Computed values

When the neutral point defect V$_{\mathrm{S}}$ in monoclinic Hf$_3$TiS$_2$Se$_6$ (C2/m) (relative to the pure elements, supercell of 36 atoms) is calculated with r2SCAN+D3(BJ), the E$_f$ is 3.78 eV.
When the neutral point defect V$_{\mathrm{In}}$ (site 1 of 2) in trigonal Sr$_9$In$_3$O$_2$ (P$\bar{3}$m1) (relative to the pure elements, supercell of 28 atoms) is calculated with rev-vdW-DF2, the E$_f$ is 1.97 eV.
We ran r2SCAN+rVV10 on the neutral point defect V$_{\mathrm{Zn}}$ (site 1 of 2) in monoclinic Zn$_2$SnAs$_3$ (Cc) (relative to the pure elements, supercell of 36 atoms) (remark: doubtful: it includes the strain energy of another functional's geometry) and found that its E$_f$ is 0.80 eV.
When the neutral point defect N$_{\mathrm{P}}$ (site 2 of 2) in orthorhombic In$_4$NP$_3$ (Pmm2) (relative to the pure elements, supercell of 32 atoms) is calculated with r²SCAN, the E$_f$ is 1.37 eV.
We ran r2SCAN-L on a neutral S vacancy (site 3 of 5) in TiSn3S5Se3 (P1) (24-atom cell, from the pure elements) (remark: doubtful: it includes the strain energy of another functional's geometry) and found that its E$_f$ is 1.62 eV.
We ran MS0 on the neutral point defect V$_{\mathrm{Ti}}$ in tetragonal Ti$_2$RuB$_2$ (P4/mbm) (relative to the pure elements, supercell of 30 atoms) (remark: doubtful: it includes the strain energy of another functional's geometry) and found that its E$_f$ is 5.38 eV.
We ran PBEsol on the neutral point defect C$_{\mathrm{i}}$ in tetragonal LaCoC (P4$_2$/mmc) (relative to the pure elements, supercell of 24 atoms) and found that its E$_f$ is 0.26 eV.
When a neutral Ga vacancy (site 3 of 4) in Ga4Al3P4As3 (Imm2) (28-atom cell, from the pure elements) is calculated with LDA (remark: doubtful: it includes the strain energy of another functional's geometry), the E$_f$ is 3.99 eV.
When the neutral point defect Cd$_{\mathrm{Te}}$ (next to 4 Cd) in monoclinic MgCd$_5$Te$_6$ (P2) (relative to the pure elements, supercell of 24 atoms) is calculated with MS-PBEl (remark: doubtful: it includes the strain energy of another functional's geometry), the E$_f$ is 2.81 eV.
We ran PBEsol on the neutral point defect Ge$_{\mathrm{Ti}}$ (10-fold site) in tetragonal Ti$_4$ZnGe$_7$ (I$\bar{4}$m2) (relative to the pure elements, supercell of 48 atoms) and found that its E$_f$ is 3.66 eV.
When the neutral point defect V$_{\mathrm{Se}}$ (site 2 of 2) in triclinic Sc$_6$PtP$_2$Se$_3$ (P$\bar{1}$) (relative to the pure elements, supercell of 36 atoms) is calculated with rev-vdW-DF2 (remark: doubtful: it includes the strain energy of another functional's geometry), the E$_f$ is 4.33 eV.
When the neutral point defect V$_{\mathrm{Ga}}$ in orthorhombic Ti$_2$GaGe$_3$ (Amm2) (relative to the pure elements, supercell of 54 atoms) is calculated with r2SCAN+SOC (remark: doubtful: it includes the strain energy of another functional's geometry), the E$_f$ is 1.25 eV.
When the neutral point defect Cu$_{\mathrm{i}}$ in rhombohedral KB$_2$SbO$_6$ (R$\bar{3}$) (relative to the pure elements, supercell of 40 atoms) is calculated with PBEsol, the E$_f$ is 3.21 eV.
When the neutral point defect La$_{\mathrm{i}}$ in hexagonal LaNi$_3$Cu$_2$ (P6/mmm) (relative to the pure elements, supercell of 36 atoms) is calculated with WC (remark: doubtful: it includes the strain energy of another functional's geometry), the E$_f$ is 0.46 eV.
When the neutral point defect v$_{\mathrm{Ta}}$ (site 1 of 2) in triclinic Ta$_4$VMoC$_4$ (P$\bar{1}$) (relative to the pure elements, supercell of 30 atoms) is calculated with r²SCAN, the E$_f$ is 3.62 eV.
When the neutral point defect V$_{\mathrm{S}}$ (site 6 of 8) in monoclinic Mg$_2$Cd$_5$ZnS$_8$ (Cm) (relative to the pure elements, supercell of 32 atoms) is calculated with PBEsol (remark: doubtful: it relaxed to a cell whose proportions differ from the given one's by over 8%), the E$_f$ is 3.14 eV.
When a neutral S interstitial in La6As2SeS3 (C2/m) (36-atom cell, from the pure elements) is calculated with PBEsol, the E$_f$ is 0.02 eV.
We ran r²SCAN on the neutral point defect V$_{\mathrm{Nb}}$ in cubic Ba$_2$TiNbO$_6$ (Fm$\bar{3}$m) (relative to the pure elements, supercell of 40 atoms) and found that its E$_f$ is 6.59 eV.
We ran MS-B86bl on the neutral point defect Ti$_{\mathrm{Mo}}$ (site 2 of 2) in orthorhombic TiMo$_2$NbSe$_8$ (Pmm2) (relative to the pure elements, supercell of 24 atoms) (remark: doubtful: it includes the strain energy of another functional's geometry) and found that its E$_f$ is -0.77 eV.
We ran r²SCAN on a neutral Si vacancy in Sn2GeSi3N8 (R3m) (28-atom cell, from the pure elements) and found that its E$_f$ is 9.24 eV.
When the neutral point defect V$_{\mathrm{O}}$ (site 7 of 7) in triclinic sodium pyrosulfate (P$\bar{1}$) (relative to the pure elements, supercell of 44 atoms) is calculated with SevenNet-l3i5 (machine-learned potential), the E$_f$ is 2.14 eV.
We ran PET-OMat-S (machine-learned potential) on the neutral point defect Ti$_{\mathrm{i}}$ in monoclinic TiNi$_3$Si$_4$ (Pm) (relative to the pure elements, supercell of 32 atoms) (remark: doubtful: a label or description may not fit the structure that was computed) and found that its E$_f$ is -0.61 eV.
When the neutral point defect V$_{\mathrm{Ca}}$ in tetragonal Ca$_2$ZnSn (P4/mmm) (relative to the pure elements, supercell of 32 atoms) is calculated with PBEsol, the E$_f$ is 1.78 eV.
When the neutral point defect Hf$_{\mathrm{Co}}$ (10-fold site) in hexagonal HfCoSn (P$\bar{6}$2c) (relative to the pure elements, supercell of 36 atoms) is calculated with SevenNet-0 (machine-learned potential), the E$_f$ is 1.91 eV.